WO₂Cl₂ adsorbed on the Cl-precovered (8.0 nm⁻²), Si-terminated (112) surface of tetragonal WSi₂, surface cell area 1.24 nm² | RPBE//rev-vdW-DF2 (remark: the same calculation in rev-vdW-DF2 missed its lab check on clean surfaces; the surface itself rearranges; the layer rearranges into a higher form than its reference, and a lower one may exist; an adsorbed state may be short-lived; the layer has a lower arrangement that the search missed; may include a further rebuilding of the surface) | adsorption energy (negative if bound) 2.18 eV
Si(111), with one H on each top Si atom, etch step (*Si)2SiI2 + HI(g) → (*Si)SiI3 + *SiH (HI breaking the Si-Si back bond; once the site has reacted with 1 HI), 1.15 nm² cell | RPBE//r2SCAN+rVV10 (remark: not checked against measurements) | adsorption energy before reaction (negative if bound) 0.05 eV | reaction energy (from the separated reactants to the product, at the best site found) 0.16 eV